DFT results

compound  space group  system  method  remark  result
V₅Mo₄  I4/mmm, #139  neutral N at an interstitial site, 27 atoms/cell  r2SCAN+SOC  -  density of states within about 0.4 eV of the Fermi energy 0.764 states/eV per atom
Ti₄Ta₃NbC₈  C2/m, #12  P replacing C (site 2 of 4), x_P = 6.25%  SCAN+rVV10  -  density of states within about 0.4 eV of the Fermi energy 0.310 states/eV per atom
TiTaNb₂Co₈  P4̄m2, #115  -  BEEF-vdW  -  density of states within about 0.4 eV of the Fermi energy 1.580 states/eV per atom; spin polarisation near the Fermi level -12.45 %; maximum spin magnetic moment on a single atom 0.503 μB
RuCo₂PtAl₄  R3̄m, #166  neutral Ru on the Pt site, 32 atoms/cell  DFT (LDA)  -  density of states within about 0.4 eV of the Fermi energy 0.330 states/eV per atom
Ti₅Rh₃  Im3̄m, #229  neutral Rh vacancy, 32 atoms/cell  r2SCAN+SOC  -  density of states within about 0.4 eV of the Fermi energy 1.038 states/eV per atom
Y3AlO  Pm-3m  Lu substituting for Y, 1 in 24  DFT-PBEsol  -  density of states within about 0.4 eV of the Fermi energy 0.541 states/eV per atom
Sc2ZrO  Cmmm  neutral O vacancy, 36-atom cell  HISS  -  density of states within about 0.4 eV of the Fermi energy 0.597 states/eV per atom
TaNbMoRh  F4̄3m, #216  Ir replacing Rh, substitution level 1/8  MS-B86bl  -  density of states within about 0.4 eV of the Fermi energy 0.864 states/eV per atom
Ba3SrMg8  P3m1  neutral Sr-on-Ba antisite (next to 1 Ba, 12 Mg and 3 Sr), 36-atom cell  DFT-HSE06  -  density of states within about 0.4 eV of the Fermi energy 0.672 states/eV per atom
CuNi₂GeO₆  R3, #146  -  DFT-r2SCAN  doubtful  density of states within about 0.4 eV of the Fermi energy 0.302 states/eV per atom; spin polarisation near the Fermi level 99.51 %; maximum spin magnetic moment on a single atom 1.431 μB
Cu₃In₂  P3̄m1, #164  neutral In vacancy, 45 atoms/cell  HSE03  doubtful  density of states within about 0.4 eV of the Fermi energy 0.201 states/eV per atom
Sc₄BiTe₂Se  P2/m, #10  -  rMS-RPBEl  -  density of states within about 0.4 eV of the Fermi energy 0.519 states/eV per atom
BaPd₄B  Pnma, #62  Ag replacing Pd (11-fold site), substitution level 1/16  r2SCAN+SOC  -  density of states within about 0.4 eV of the Fermi energy 0.295 states/eV per atom
Zr₅S₈  R3̄m, #166  neutral Zr vacancy (site 2 of 3), 26 atoms/cell  SG4  -  density of states within about 0.4 eV of the Fermi energy 0.267 states/eV per atom
Ca₉Mg₉Pd₁₆Au₂Si₁₈  P1, #1  middle one of the dopant pairs  DFT-HSE06  -  density of states within about 0.4 eV of the Fermi energy 0.342 states/eV per atom
Zr3AlC2 MAX phase  P63/mmc  Ta substituting for Zr (3-fold site), 1 in 24  DFT-r2SCAN  -  density of states within about 0.4 eV of the Fermi energy 0.263 states/eV per atom
Y₃Ni₈Ga  Cm, #8  neutral Y vacancy (next to 3 Ga, 12 Ni and 1 Y), 36 atoms/cell  r2SCAN+SOC  -  density of states within about 0.4 eV of the Fermi energy 0.775 states/eV per atom
LaIrZn11  P-1  neutral O interstitial, 26-atom cell  DFT-PBEsol  -  density of states within about 0.4 eV of the Fermi energy 0.354 states/eV per atom
La₆Bi₃SbTe₂  C2/m, #12  neutral Bi vacancy (site 2 of 2), 36 atoms/cell  MGGAC  -  density of states within about 0.4 eV of the Fermi energy 0.436 states/eV per atom
Hf₄FeSi  P4/mcc, #124  -  DFT-r2SCAN  -  density of states within about 0.4 eV of the Fermi energy 0.916 states/eV per atom
Al5BN3As3  P3m1  neutral N vacancy (site 1 of 3), 48-atom cell  HSE12s  -  density of states within about 0.4 eV of the Fermi energy 0.105 states/eV per atom
BaCaGa2Si2  P63/mmc  neutral Ga-on-Si antisite, 36-atom cell  DFT-r2SCAN  -  density of states within about 0.4 eV of the Fermi energy 0.356 states/eV per atom
CaTi₂Ga₄  I4/mmm, #139  -  DFT-HSE06  -  density of states within about 0.4 eV of the Fermi energy 0.561 states/eV per atom
PtIn5  I4/mcm  -  DFT-HSE06  doubtful  density of states within about 0.4 eV of the Fermi energy 0.194 states/eV per atom